DFT results

Q: What does DFT-PBEsol give for the (110) surface plane of HP3-S<sub>2</sub>Si (film thickness 7.6 Å)?
A: The calculated lowest direct bandgap is 2.316 eV.